Calculated properties

GGA-PBE run on mu-Nb7Ni6, +3% biaxial strain in the (0001) plane finished: density of states within about 0.4 eV of the Fermi level = 1.151 states/eV per atom, energy relative to the unstrained cell = 26.86 meV/atom, mean in-plane stress, positive in tension = 9.397 GPa